Computed values

r2SCAN run on Sb4 Zr5 [P6_3/mcm] finished: G = 51 GPa, elastic modulus = 134 GPa
r²SCAN+rVV10 run on wurtzite CdSe [P63mc] finished: G = 14 GPa, elastic modulus = 39 GPa [experiment: shear modulus 15.3 GPa, Young's modulus 50 GPa]
r2SCAN run on Ba2 Mn1 Te3 [Pnma] finished: G = 17 GPa, elastic modulus = 44 GPa
r2SCAN run on Ga8As7N [F-43m] finished: G = 47 GPa, elastic modulus = 117 GPa
r²SCAN+rVV10 run on K4Sr(CN2)3 [Im-3m] finished: G = 27 GPa, elastic modulus = 70 GPa
r2SCAN run on Ga1 Sr4 Zn3 [Pmm2] finished: G = 13 GPa, elastic modulus = 34 GPa
r2SCAN run on Fe1 Ir1 Mg1 [Imma] finished: G = 68 GPa, elastic modulus = 178 GPa
r2SCAN run on titanium(II) sulfide [P-6m2] finished: G = 106.8 GPa, elastic modulus = 259 GPa
r²SCAN+U run on Gd2 O15 W4 [P2_1/c] finished: G = 28 GPa, elastic modulus = 71 GPa
r²SCAN+rVV10 run on MgInGaSe4 [I-4] finished: G = 19 GPa, elastic modulus = 50 GPa
r2SCAN run on As4 S1 [Pmma] finished: G = 12 GPa, elastic modulus = 29 GPa
r²SCAN+U run on Mg3MnO4 [Cmmm] finished: G = 112 GPa, elastic modulus = 274 GPa